DFT results

* GaBrI2 [C2/m]: HISS+SOC calculated smallest direct gap 3.834 eV
* Li2PtH6 [Fm-3m], +1.2% biaxial strain in the (001) plane: HSE06 calculated smallest direct gap 5.585 eV